Simulation summary

We ran r²SCAN and r²SCAN+rVV10 on CsNdTe2 (R-3m) and found that its highest polar longitudinal frequency is 160 cm-1.
When ZnPtF6 (R-3) is calculated with r²SCAN, the highest polar longitudinal frequency is 640 cm-1.